Computed values

the dissociation of adsorbed Al(C$_{2}$H$_{5}$)F into adsorbed Al(C$_{2}$H$_{5}$) and F on the Al/Co-terminated CoAl(110) surface was studied in rev-vdW-DF2, where its d(Al–F) at the transition state for the bond being cleaved equals 2.72 Å, its magnitude of the TS imaginary frequency with the slab atoms held fixed equals 119 cm^-1, its Bader charge on the adsorbate in the transition state (net) equals 0.09 e and its ZPE(TS) − ZPE(reactant state) equals -0.01 eV.
Within a collision-limit estimate on PBE0-D3(BJ), the gas-phase reaction AlF3(SMe2) → AlF3 + Me2S (remark: not checked against measurements) is found to have an upper limit of log10 k∞ (k∞ in s⁻¹) at 200 °C of 3.3, an upper limit of log10 k∞ (k∞ in s⁻¹) at 300 °C of 5.8 and an upper limit of log10 k∞ (k∞ in s⁻¹) at 400 °C of 7.5.
Within r2SCAN+rVV10 with PBEsol's Born charges and ε∞, perovskite KNbO3 ((001) film at +1% biaxial strain, space group Amm2, pseudocubic axes a ≤ b, single domain at 0 K and fixed strain) (remark: this method missed its lab check; the cell is polar, so this may be a frozen ferroelectric's response) is found to have an out-of-plane dielectric constant between fields of ±1 MV/cm of 168, an out-of-plane induced polarization at 1 MV/cm of 14.77 μC/cm² and an electrostatic energy density stored at 1 MV/cm along the film normal of 5.05 J/cm³.
The reaction Si-F + H2O → Si-OH + HF of one molecule with one Si-F bond in fluorinated silica glass (SiOF) at 7 at.% F (simulated as Si$_{36}$F$_{8}$O$_{68}$) (for one representative 1.58 Å bond, attacked Si with Si–F 1.58 Å and Si–O 1.60, 1.62 and 1.62 Å, leaving F bonded to 1 Si) was studied in PBE0-D3(BJ) on r2SCAN+rVV10 geometries (remark: not checked against measurements; the glass is a bond-switching model), where its energy of the unreacted molecule adjacent to the bond vs. the isolated molecule and guest-free glass equals -0.38 eV.
Within CCSD(T)//ωB97X-D3(BJ), the gas-phase abstraction ScCl3 + SiH3 → ScCl2 + SiH3Cl (remark: the same calculation in ωB97M-V missed its lab check on activation energies; the saddle lies below the separated products; its basis overbinds saddles with such heavy atoms, so the barrier is probably too low) is found to have an enthalpic barrier at 298 K from infinitely separated reactants along the doublet reaction path of -8.0 kJ/mol.
A Zn atom (bonded to 5 O; to 4 O without the defect; 2.68 Å from the defect) at interstitial H (charge +1; as a hydroxyl; nearest metals Ga at 2.3 Å, Ga at 2.5 Å, Zn at 2.7 Å, Ga at 3.3 Å and In at 3.3 Å) in amorphous In-Ga-Zn oxide (In:Ga:Zn = 2:1:2) was studied in r2SCAN (remark: such values missed their lab check; a learned potential made the glass; includes a lasting rearrangement of the glass), where its ⁶⁷Zn NMR quadrupolar coupling parameter C_Q equals -14.0 MHz and its asymmetry parameter η of the electric field gradient tensor equals 0.64.
Within rev-vdW-DF2, the band of the O-H stretch of hydrogen-bonded OH bonded to two Hf (3 modes per cell) at the reacting site before the step O-H* + HfCl4 → O-HfCl3* + HCl on hydroxylated monoclinic HfO2(001), with 7.6 bridging OH per nm² (1.1 nm² cell) (remark: such values missed their lab check in r2SCAN+rVV10) is found to have an intensity-weighted band centre (harmonic) of 3247 cm^-1.
CHC* → CH* + C* on Al-terminated Al$_{3}$Ti(110) was studied in harmonic transition-state theory on optB88-vdW//rev-vdW-DF2 (remark: the same calculation in rev-vdW-DF2 missed its lab check on barriers; the saddle has no imaginary mode on a rigid slab), where its log10 of the forward rate coefficient in s⁻¹ at 200 °C equals 4.9, its log10 of the forward rate coefficient in s⁻¹ at 300 °C equals 6.3, its log10 of the forward rate coefficient in s⁻¹ at 400 °C equals 7.3 and its log10 of the backward rate constant in site⁻¹ s⁻¹ at 300 °C and unit coverages equals 9.0.
Within r2SCAN+rVV10, SiBr$_{4}$ adsorbed on the bare (111) facet of Rh (molecular adsorption, coverage 1.01 nm⁻²) (remark: at best metastable, as a reacted form is lower in r2SCAN+rVV10) is found to have a distortion energy of the surface on adsorption of 0.09 eV, an adsorbate deformation energy of 0.06 eV, an interaction energy of the deformed adsorbate and surface of -1.37 eV, a non-local van der Waals contribution to the adsorption energy of -0.72 eV, a ΔZPVE upon adsorption of 0.00 eV and a highest normal-mode wavenumber of the adsorbate in the harmonic approximation of 472 cm^-1.
TiO$_{2}$ in its rutile form ((110) film clamped to the lattice of SnO2, space group Ima2, the ideal rutile cell's axes a ≤ b) was studied in r2SCAN+rVV10 (remark: not checked against measurements; undoped rutile TiO2 comes out much too soft), where its mean Ti polar displacement along the a axis equals 0.000 Å, its average polar displacement of Ti along b equals 0.000 Å and its average c-axis polar displacement of titanium atoms equals 0.272 Å.
gaseous SiHI2 (name: diiodosilyl radical) was studied in binary-encounter-Bethe (BEB) theory on Hartree-Fock orbitals with an ωB97M-V threshold (remark: not checked against measurements), where its maximum total ionisation cross section by electron impact equals 14.1 Å² and its peak position of the electron-impact ionization cross section equals 54 eV.
The reaction Mo(CO)6 → MoC6O6(NH2)* (in which the surface's Si-N bond parts, with what it took from the surface in brackets) at a full inhibitor layer of acetylacetone (enol) (bound by Hacac + NH2* → C5H7O2* + NH3; 3.4 per nm²) on amorphous Si$_{3}$N$_{4}$ with surface densities of 4.3 NH$_{2}$ and 4.3 NH per nm² (1.16 nm² surface unit cell, gas-phase pressure of 10 Pa) was studied in transition-state theory on HSE06-D3(BJ)//r2SCAN+rVV10 (remark: not checked against measurements; from a constrained structure, not a true saddle; its edge-sharing tetrahedra may be unusually reactive; one patch of a glass that a learned potential made; the final products' energy is unknown; the slab has a lower form; with estimated vibrations), where its base-10 logarithm of the per-site net rate in s⁻¹ at 150 °C, assuming no competing reactions equals -48.4, its base-10 logarithm of the per-site net rate in s⁻¹ at 250 °C, assuming no competing reactions equals -39.2 and its base-10 logarithm of the per-site net rate in s⁻¹ at 350 °C, assuming no competing reactions equals -32.9.
An O atom (neighbours In at 2.14 Å (which has 6 O), In at 2.16 Å (6 O), In at 2.17 Å (6 O); 3.02 Å from the defect) at interstitial H (charge -1; as H on metal; nearest metals Zn at 1.7 Å, In at 1.8 Å, In at 3.1 Å, Zn at 3.1 Å and In at 3.3 Å) in amorphous indium-zinc oxide (1:1 In:Zn) was studied in LAK ΔSCF on r2SCAN geometries (remark: not checked against measurements; a learned potential made the glass; usually not the lowest form at this charge; includes a lasting rearrangement of the glass; without the cell's charged background, about 0.2 eV higher per unit of positive charge), where its O 1s core-level shift (CLS) from the mean O binding energy in the pristine film equals -0.82 eV.
Mo$_{3}$Si (No. 223) (Si-rich by 0.2 at.%) was studied in r2SCAN + transition-state theory with r2SCAN vibrations (remark: this method missed its lab check on diffusion in compounds; a lower path may exist), where its activation energy for net-transport (non-tracer) diffusion of whole formula units at 300 °C equals 3.03 eV, its log10[D$_{f}$.u. (cm² s⁻¹)] for net mass transport of complete formula units, not tracer diffusion, at 100 °C equals -45.3, its log10[D$_{f}$.u. (cm² s⁻¹)] for net mass transport of complete formula units, not tracer diffusion, at 300 °C equals -31.0, its log10[D$_{f}$.u. (cm² s⁻¹)] for net mass transport of complete formula units, not tracer diffusion, at 400 °C equals -27.0, its pre-exponential factor of the net-transport (non-tracer) diffusion coefficient of whole formula units equals 5e-05 cm²/s and its ΔV* for diffusion of whole formula units (net transport, not tracer) equals 0.76 atomic volumes.
A Zn atom (neighbours O at 1.90, 1.90, 2.04 and 2.13 Å; nearest metal Ga at 2.91 Å) in amorphous InGaZnO$_{4}$ quenched at 3 K/ps (quenched sample no. 5, free of defects) was studied in r2SCAN (remark: not checked against measurements; a learned potential made the glass), where its initial-state contribution to the Zn 1s binding energy shift from the average over Zn atoms in the defect-free film equals 0.09 eV.
CH$_{3}$* → CH$_{2}$* + H* on CH$_{3}$-precovered Mo(110) (5.3 CH$_{3}$/nm²) (simulation cell of 1.12 nm² in the surface plane) was studied in RPBE//rev-vdW-DF2, where its activation barrier relative to the adsorbed reactant equals 0.57 eV and its change in transition-state energy from the clean surface, with both energies relative to the gas equals 0.61 eV.